{"formula": "Mo-doped α-Ga2O3 (R-3c) with 6.25% of the Ga sites substituted (2.6×10²¹ cm⁻³)", "case": "periodic neutral impurities, r2SCAN lattice of the undoped host, spin-orbit coupling neglected", "xc": "HSE06 on r2SCAN geometries", "remark": "not checked against measurements", "computed mean in-gap impurity-band position ⟨EIB⟩ − E_VBM (majority spin) [eV]": 2.78, "computed E_min − E_VBM for the majority-spin impurity band in the gap [eV]": 2.72, "computed top of the majority-spin in-gap impurity band relative to the VBM [eV]": 2.91, "in-gap impurity band filling (majority spin) [%]": 100, "percentage molybdenum character of the dopant-induced in-gap band in the majority spin channel [%]": 78, "weight on the first coordination shell of Mo of the majority-spin impurity band (IB) within the bandgap [%]": 14}
{"formula": "Ta(110) (clean surface)", "case": "ordered monolayer of the carboxylic acid C8H8O2 (R-COOH → RCOO* + ½ H2, R = benzyl), Γ = 3.72 molecules nm⁻², 2/cell", "xc": "rev-vdW-DF2", "remark": "this kind of calculation missed its lab check; a carboxylate has bent over, and binds through its carbon too", "monolayer thickness (top atom of the uncoated surface to top atom of the molecules, excluding H) [Å]": 6.5}
{"formula": "Si2Cl6 decomposition (Si2Cl6* → 2 SiCl3*) on Si-terminated (111) C54-TiSi2 predosed with 8.8 CH3 per nm²", "case": "simulation cell of 1.36 nm² in the surface plane", "xc": "RPBE//rev-vdW-DF2", "remark": "the surface itself rearranges; the layer rearranges into a higher form than its reference, and a lower one may exist; may include a further rebuilding of the surface; only an estimate, as no saddle converged", "TS energy vs. gas-phase reactant [eV]": 7.21}
{"formula": "Nb_5 on clean MgO(100)", "case": "minimum-energy configuration found, non-reacted with the surface", "xc": "rev-vdW-DF2", "remark": "the same calculation in r2SCAN+rVV10 missed its lab check; the program warned about an electronic state", "cluster binding energy per atom with respect to atoms in vacuum (> 0 if bound) [eV]": 4.82}
{"formula": "amorphous gallium zinc oxide with an atomic Ga:Zn ratio of 1:2", "case": "O atom (bonded to 2 Ga; to 2 Ga and 1 Zn without the defect; 2.27 Å from the defect) at an O vacancy (charge +2; the missing O was bonded to 1 Ga and 2 Zn; nearest metals Ga at 1.9 Å, Zn at 2.6 Å, Zn at 3.0 Å, Ga at 3.0 Å and Zn at 3.6 Å)", "xc": "r2SCAN meta-GGA", "remark": "such values missed their lab check; a learned potential made the glass", "oxygen-17 quadrupolar coupling C_Q [MHz]": -6.63, "EFG asymmetry parameter η": 0.36}
{"formula": "bare monoclinic HfO2(-111)", "case": "Co atom (in C12H10Co2O6; bonded to 6 C and Co) of reacted dicobalt hexacarbonyl tert-butylacetylene (rearranged), coverage 0.76 per nm²", "xc": "r2SCAN ΔSCF on r2SCAN+rVV10 geometries", "remark": "its lab check passed, but had no case like this; its calibration, in a metal, may not carry over; other products may be lower; less sure, as electrons probably drifted into a level that the hole pulls down; less sure for a transition metal in a compound", "Co 2p3/2 core-level binding energy (CLBE, from the surface's pre-adsorption vacuum level, aligned to one measured peak) [eV]": 786.68}
{"formula": "F-43m BP with [Ge_B] = 2.7×10²¹ cm⁻³ (6.25% of B sites)", "case": "periodic neutral impurities, r2SCAN lattice of the undoped host, spin-orbit coupling neglected", "xc": "LAK on r2SCAN geometries", "remark": "the same calculation in HSE06 missed its lab check", "electron conductivity effective mass [m₀]": 0.445, "bare plasma energy [eV]": 2.88}
{"formula": "AlN(10-10), with one F on each top Al and one H on each top N", "case": "Hf atom (bonded to 4 N, and to 2 F of the surface) of intact adsorbed Hf(NMe2)4, θ = 1.08 nm⁻²", "xc": "PBEsol ΔSCF on r2SCAN+rVV10 geometries", "remark": "its lab check passed, but had no case like this; its calibration, in a metal, may not carry over; less sure for a transition metal in a compound", "Hf 4f7/2 core-level binding energy (CLBE, from the surface's pre-adsorption vacuum level, aligned to one measured peak) [eV]": 21.22}
{"formula": "alpha-quartz silicon dioxide", "case": "defect pair of a P-on-Si substitution and an O self-interstitial, spin magnetic moments of 0 and 1 μB in charge states +1 and 0, respectively, metastable in charge state 0", "xc": "DD-r2SCAN", "offset ΔQ of the potential energy curve minima for charge states +1 and 0 [amu^½ Å]": 6.10, "maximum ionic displacement between the +1 and 0 charge states [Å]": 0.78}
{"formula": "CH2C(CH2)N(a) → CH2CN(a) + CH2(a), HfN(100), Hf/N termination", "xc": "RPBE//rev-vdW-DF2", "remark": "not checked against measurements", "reaction energy with each species adsorbed separately [eV]": 0.40}
{"formula": "ZrO2(001) (monoclinic, clean surface)", "case": "surface Zr atom (bonded to 6 O, and to O of the adsorbate; 1.1 Å below the adsorbate-free surface's top heavy atom) beside reacted acetylacetone (enol) (split into C5H7O2 (on Zr) and H (on O)), θ = 0.93 nm⁻²", "xc": "r2SCAN on r2SCAN+rVV10 geometries", "remark": "the surface is metastable, as it has a lower form; other products may be lower", "Bader atomic charge q(Zr) in the electronic ground state [e]": 2.63, "Bader charge on Zr in the core-hole state, including the charge of the hole [e]": 2.68}
{"formula": "uncovered monoclinic WO3 (001)", "case": "etch step *OH + *OH → *O + H2O(g) (H2O forming from OH and a neighbouring OH; once the site has reacted with 2 HBr), lateral cell area of 1.08 nm²", "xc": "r2SCAN+rVV10", "remark": "not checked against measurements", "desorption energy of the volatile product [eV]": 0.85}
{"formula": "bulk solid ZnF2", "sg": "P42/mnm", "case": "etch reaction ZnF2(s) + 2 N2H4(g) → ZnF2(N2H4)2(g)", "xc": "HSE06-D3(BJ)//r2SCAN+rVV10", "remark": "only r2SCAN+rVV10 has a lab check's verdict", "overall reaction energy per atom removed [eV]": 0.53}
{"formula": "single Pb atom on free-standing monolayer 1H-MoSe2 with a single Mo vacancy", "xc": "RPBE on r2SCAN+rVV10 geometries", "remark": "not checked against measurements; a trap on the path costs more to leave; leaving the opening costs more", "ΔE‡ for passage through the sheet, relative to the landing site [eV]": 1.13}
{"formula": "SiMe2(NMe2)2 adsorbed on bare Pt(111)", "case": "coverage 0.94 per nm², intact", "xc": "vdW-DF2", "remark": "the same calculation in r2SCAN+rVV10 missed its lab check", "binding energy to the surface (negative if bound) [eV]": -1.03}
{"formula": "hydrogen incorporated at one Al lattice site 2.8 Å beneath the RuAl(100) surface (Al-terminated)", "case": "H at the vacancy edge, cost of creating the vacancy included", "xc": "BEEF-vdW on rescaled rev-vdW-DF2 geometries", "remark": "the same calculation in rev-vdW-DF2 missed its lab check on pure metals", "substitution energy of H for Al, H from gaseous ½ H2, Al returned to solid Al [eV]": 3.90, "E_seg (vs. equivalent site 5.8 Å deep, negative when this site is preferred) [eV]": -0.20}
{"formula": "rutile titania", "case": "Y-on-Ti substitution, charge 0, spin 1/2, about C1 symmetry, nucleus: O with 3 Ti at 1.95 to 1.99 Å, 2.73 Å from the atom with the most spin", "xc": "HSE06 hybrid DFT", "principal component of A(¹⁷O) with the smallest absolute value [MHz]": -1.76, "¹⁷O A-tensor eigenvalue of intermediate magnitude [MHz]": -2.03, "largest-magnitude principal value of the ¹⁷O hyperfine tensor [MHz]": -16.3, "core-polarization contribution to the ¹⁷O isotropic hyperfine coupling constant [MHz]": 3.92}
{"formula": "*CH3CH2OH → *CH3CHOH + *H on CH2CHCHCH2*-precovered Ru(0001), 2.0 CH2CHCHCH2* nm⁻²", "case": "simulation cell of 1.02 nm² in the surface plane", "xc": "harmonic transition-state theory on rev-vdW-DF2", "remark": "this method missed its lab check on clean surfaces' barriers", "log₁₀ of the forward rate constant kf (s⁻¹) at 200 °C": 5.8, "log₁₀ of the forward rate constant kf (s⁻¹) at 300 °C": 7.0, "log₁₀ of the forward rate constant kf (s⁻¹) at 400 °C": 7.8, "log10 of the reverse rate constant in s⁻¹ at 300 °C, per site at unit coverages": 5.3}
{"formula": "clean a-Al2O3 slab", "case": "N atom (bonded to 2 C and Si, and to Al of the surface) of intact adsorbed SiMe3(NMe2), θ = 0.90 nm⁻²", "xc": "HSE06 ΔSCF on r2SCAN+rVV10 geometries", "remark": "not checked against measurements; one small patch, and a learned potential made the glass; at best metastable, as a reacted form is lower", "N 1s core-level shift (CLS) from the N site with 2 C and one Si as nearest neighbors in an isolated DMATMS molecule [eV]": 1.85}
{"formula": "GaAl3P4", "sg": "P-43m", "case": "Br on P's site, an ordered alloy, with the pure elements as reservoirs", "xc": "HSE06 hybrid DFT", "remark": "not checked against measurements", "formation energy with the Fermi level at midgap [eV]": 1.27, "equilibrium charge state for a mid-gap Fermi level [e]": 2, "defect formation energy at the valence band maximum (q = +2) [eV]": -1.03, "defect formation energy at the valence band maximum (q = +1) [eV]": 0.76, "defect formation energy at the valence band maximum (q = 0) [eV]": 2.62}
{"formula": "amorphous Ga-Zn oxide (Ga:Zn = 1:1)", "case": "O atom (bonded to 4 Zn; 3.73 Å from the defect) at an O vacancy holding two H (charge +2; as one H on metal and a hydroxyl; the missing O was bonded to 1 Ga and 2 Zn; nearest metals Ga at 1.7 Å, Zn at 2.1 Å, Zn at 2.1 Å, Zn at 2.9 Å and Zn at 3.8 Å)", "xc": "r2SCAN meta-GGA", "remark": "such values missed their lab check; a learned potential made the glass", "oxygen-17 quadrupolar coupling C_Q [MHz]": 1.77, "EFG asymmetry parameter η": 0.64}
{"formula": "dissociation of adsorbed SiH2Cl2 into SiH2Cl* and Cl* on the Co/Si-terminated (100) surface of CoSi at a Cp precoverage of 1.9 nm⁻²", "case": "simulation cell of 1.56 nm² in the surface plane", "xc": "optB88-vdW//rev-vdW-DF2", "remark": "not checked against measurements", "reaction energy with each species adsorbed separately [eV]": -0.03}
{"formula": "Cl/Si(100)-(2×1) with Cl-Si-Si-Cl dimers", "case": "etch step Cl2(g) → Cl (held as an anion, near the surface but with no covalent bond to it) + Cl (on the site's neighbour Si and the site's own Si), with the surface's Si-Si (the named bond) parted (the first reaction of Cl2 near the Si-Si back bond of (*Ge)(*Si)SiCl2; once the site has reacted with 1 Cl2; Ge in place of one of the site's Si neighbours), periodic slab with a lateral area of 1.18 nm²", "xc": "transition-state theory on HSE06-D3(BJ)//r2SCAN+rVV10", "remark": "r2SCAN+rVV10 missed its lab check on barriers; another bond may react more easily; includes the strain of a crowded layer", "log base 10 of the number of barrier crossings per second per open site from the gas at 25 °C and 1 Torr": -10.8, "log base 10 of the number of barrier crossings per second per open site from the gas at 250 °C and 1 Torr": -5.1, "log base 10 of the number of barrier crossings per second per open site from the gas at 600 °C and 1 Torr": -1.8, "log₁₀ of the surface reaction rate constant k (s⁻¹) from the adsorbed state at 25 °C": -4.2, "log₁₀ of the surface reaction rate constant k (s⁻¹) from the adsorbed state at 250 °C": 2.7}
{"formula": "(Ca, Hf) co-substituted perovskite SrTiO3 (6 Ca on Sr sites and 6 Hf on Ti sites per 8 formula units)", "case": "single stress-free SQS cell, P1, axes apc ≤ bpc ≤ cpc", "xc": "DFT (PBEsol)", "remark": "not checked against measurements", "a [Å]": 3.950, "cell length b [Å]": 3.956, "unit-cell dimension c [Å]": 3.983, "V/f.u. [Å3]": 62.23}